Computed values

crystal, theory, remark, result
"a-SiLaAlOxNy (Si:La:Al = 67:28:5, O:N = 81:19)", r2SCAN+rVV10, a learned potential made the glass; this method failed its lab check; its conductivities tend to be low, 100 K thermal conductivity by the Allen-Feldman (AF) method 0.341 W/m-K; 150 K thermal conductivity by the Allen-Feldman (AF) method 0.473 W/m-K; 200 K thermal conductivity by the Allen-Feldman (AF) method 0.569 W/m-K; 250 K thermal conductivity by the Allen-Feldman (AF) method 0.640 W/m-K; 400 K thermal conductivity by the Allen-Feldman (AF) method 0.766 W/m-K; 500 K thermal conductivity by the Allen-Feldman (AF) method 0.810 W/m-K
a-H8N13O9Si70 (2.172 g/cc), r2SCAN+rVV10, a learned potential made the glass; this method failed its lab check; its conductivities tend to be low, 100 K thermal conductivity by the Allen-Feldman (AF) method 0.358 W/m-K; 150 K thermal conductivity by the Allen-Feldman (AF) method 0.475 W/m-K; 200 K thermal conductivity by the Allen-Feldman (AF) method 0.544 W/m-K; 250 K thermal conductivity by the Allen-Feldman (AF) method 0.585 W/m-K; 400 K thermal conductivity by the Allen-Feldman (AF) method 0.640 W/m-K; 500 K thermal conductivity by the Allen-Feldman (AF) method 0.655 W/m-K
a-Ge6Se34Te60, r2SCAN+rVV10, a learned potential made the glass; this method failed its lab check; its conductivities tend to be low, 600 K thermal conductivity by the Allen-Feldman (AF) method 0.132 W/m-K
a-Ag10Ge17S28Se45, r2SCAN+rVV10, a learned potential made the glass; this method failed its lab check; its conductivities tend to be low, 600 K thermal conductivity by the Allen-Feldman (AF) method 0.158 W/m-K
"a-C–H (94 at.% C and 6 at.% H, 3.468 g/cc)", r2SCAN+rVV10, a learned potential made the glass; the glass is under strong stress; this method failed its lab check; its conductivities tend to be low, 600 K thermal conductivity by the Allen-Feldman (AF) method 4.36 W/m-K
amorphous Al54Hf46 oxynitride with 17% N, r2SCAN+rVV10, a learned potential made the glass; this method failed its lab check; its conductivities tend to be low, 600 K thermal conductivity by the Allen-Feldman (AF) method 1.06 W/m-K
a-Hf0.76Al0.19Nb0.05O1.93, r2SCAN+rVV10, a learned potential made the glass; this method failed its lab check; its conductivities tend to be low, 100 K thermal conductivity by the Allen-Feldman (AF) method 0.396 W/m-K; 150 K thermal conductivity by the Allen-Feldman (AF) method 0.554 W/m-K; 200 K thermal conductivity by the Allen-Feldman (AF) method 0.679 W/m-K; 250 K thermal conductivity by the Allen-Feldman (AF) method 0.772 W/m-K; 400 K thermal conductivity by the Allen-Feldman (AF) method 0.927 W/m-K; 500 K thermal conductivity by the Allen-Feldman (AF) method 0.977 W/m-K
amorphous Al68Mg23Si9 oxide, r2SCAN+rVV10, a learned potential made the glass; this method failed its lab check; its conductivities tend to be low, 100 K thermal conductivity by the Allen-Feldman (AF) method 0.573 W/m-K; 150 K thermal conductivity by the Allen-Feldman (AF) method 0.901 W/m-K; 200 K thermal conductivity by the Allen-Feldman (AF) method 1.15 W/m-K; 250 K thermal conductivity by the Allen-Feldman (AF) method 1.32 W/m-K; 400 K thermal conductivity by the Allen-Feldman (AF) method 1.61 W/m-K; 500 K thermal conductivity by the Allen-Feldman (AF) method 1.70 W/m-K
a-Zr0.36Hf0.26Nb0.23Y0.15O2.04, r2SCAN+rVV10, a learned potential made the glass; this method failed its lab check; its conductivities tend to be low, 600 K thermal conductivity by the Allen-Feldman (AF) method 1.09 W/m-K
"a-Si–N–H (36 at.% Si, 34 at.% N and 30 at.% H, 2.530 g/cc)", r2SCAN+rVV10, a learned potential made the glass; this method failed its lab check; its conductivities tend to be low, 600 K thermal conductivity by the Allen-Feldman (AF) method 1.21 W/m-K
a-In0.55Zn0.24Zr0.21O1.485, r2SCAN+rVV10, a learned potential made the glass; this method failed its lab check; its conductivities tend to be low, 100 K thermal conductivity by the Allen-Feldman (AF) method 0.461 W/m-K; 150 K thermal conductivity by the Allen-Feldman (AF) method 0.611 W/m-K; 200 K thermal conductivity by the Allen-Feldman (AF) method 0.715 W/m-K; 250 K thermal conductivity by the Allen-Feldman (AF) method 0.786 W/m-K; 400 K thermal conductivity by the Allen-Feldman (AF) method 0.894 W/m-K; 500 K thermal conductivity by the Allen-Feldman (AF) method 0.925 W/m-K
a-Zn0.58Sn0.3Ga0.12O1.36, r2SCAN+rVV10, a learned potential made the glass; this method failed its lab check; its conductivities tend to be low, 100 K thermal conductivity by the Allen-Feldman (AF) method 0.456 W/m-K; 150 K thermal conductivity by the Allen-Feldman (AF) method 0.595 W/m-K; 200 K thermal conductivity by the Allen-Feldman (AF) method 0.688 W/m-K; 250 K thermal conductivity by the Allen-Feldman (AF) method 0.752 W/m-K; 400 K thermal conductivity by the Allen-Feldman (AF) method 0.849 W/m-K; 500 K thermal conductivity by the Allen-Feldman (AF) method 0.878 W/m-K